HSE06 on r2SCAN geometries predicts that an O atom (bonded to 4 Zn; 3.76 Å from the defect) at interstitial H (charge +1; as a hydroxyl; nearest metals Zn at 2.3 Å, Zn at 2.4 Å, In at 2.5 Å, In at 2.7 Å and Zn at 2.9 Å) in amorphous In-Zn oxide (In:Zn = 1:5) (remark: such values missed their lab check; a learned potential made the glass) has a ¹⁷O quadrupole coupling constant (C_Q) of -1.96 MHz.

HSE06 on r2SCAN geometries predicts that an O atom (bonded to 3 Ga; 3.62 Å from the defect) at an O vacancy holding one H (charge -1; as H on metal; the missing O was bonded to 1 In and 2 Ga; nearest metals Ga at 1.7 Å, In at 1.9 Å, Ga at 2.1 Å, Ga at 3.1 Å and Ga at 3.6 Å) in amorphous In-Ga oxide (In:Ga = 1:5) (remark: such values missed their lab check; a learned potential made the glass; metals trap two of the electrons, and in HSE06 such forms are almost never as stable as charge +1; the sign means little, as η is near 1) has a ¹⁷O quadrupole coupling constant (C_Q) of -5.51 MHz.

HSE06 on r2SCAN geometries gives an O atom (bonded to 1 In and 2 Ga; 3.69 Å from the defect) at an O vacancy (charge +2; the missing O was bonded to 2 In and 2 Ga; nearest metals Ga at 2.3 Å, In at 2.4 Å, Ga at 2.4 Å, In at 2.4 Å and Ga at 3.3 Å) in In-Ga-O in the amorphous phase (In:Ga at. ratio 1:2) (remark: such values missed their lab check; a learned potential made the glass) a ¹⁷O quadrupole coupling constant (C_Q) of 5.92 MHz.

LAK on r2SCAN geometries gives an O atom (bonded to 3 In; 2.70 Å from the defect) at an O vacancy holding two H (charge 0; as two H on metals; the missing O was bonded to 3 In; nearest metals In at 2.1 Å, In at 2.2 Å, In at 2.2 Å, In at 3.0 Å and In at 3.4 Å) in amorphous indium gallium zinc oxide with an atomic ratio of In:Ga:Zn = 4:1:1 (remark: such values missed their lab check; a learned potential made the glass) a ¹⁷O quadrupole coupling constant (C_Q) of 3.83 MHz.

HSE06 on r2SCAN geometries gives an O atom (bonded to 2 Ga and 1 Zn; to 1 In and 2 Ga without the defect; 3.48 Å from the defect) at interstitial H (charge -1; as a hydroxyl; nearest metals Zn at 2.5 Å, In at 2.5 Å, Zn at 2.5 Å, In at 2.6 Å and Zn at 2.6 Å) in a-InGaZnO$_4$ model prepared by cooling at 3 K/ps (remark: such values missed their lab check; a learned potential made the glass; it may ionize in a larger cell; metals trap two of the electrons, and in HSE06 such forms are almost never as stable as charge +1; includes a lasting rearrangement of the glass) a ¹⁷O quadrupole coupling constant (C_Q) of 5.48 MHz.

HSE06 on r2SCAN geometries gives an O atom (bonded to 2 Ga and 1 Zn; 2.86 Å from the defect) at interstitial H (charge -1; as H on metal; nearest metals Zn at 1.7 Å, Zn at 1.8 Å, Ga at 3.0 Å, Ga at 3.1 Å and Ga at 3.1 Å) in Ga-Zn-O in the amorphous phase (Ga:Zn at. ratio 1:1) (remark: such values missed their lab check; a learned potential made the glass; usually not the lowest form at this charge) a ¹⁷O quadrupole coupling constant (C_Q) of 5.62 MHz.

HSE06 on r2SCAN geometries predicts that an O atom (bonded to 3 Ga; 3.15 Å from the defect) at interstitial H (charge +1; as a hydroxyl; nearest metals Ga at 2.3 Å, Ga at 2.4 Å, Ga at 2.7 Å, Ga at 2.9 Å and Ga at 3.0 Å) in amorphous Ga-Zn oxide (Ga:Zn = 5:1) (remark: such values missed their lab check; a learned potential made the glass) has a ¹⁷O quadrupole coupling constant (C_Q) of 5.33 MHz.

HSE06 on r2SCAN geometries gives an O atom (bonded to 4 In; 3.02 Å from the defect) at an O vacancy holding one H (charge +1; as H on metal; the missing O was bonded to 4 In; nearest metals In at 2.2 Å, In at 2.4 Å, In at 2.6 Å, In at 2.7 Å and Ga at 2.9 Å) in amorphous In-Ga oxide (In:Ga = 3:1) (remark: such values missed their lab check; a learned potential made the glass) a ¹⁷O quadrupole coupling constant (C_Q) of 3.45 MHz.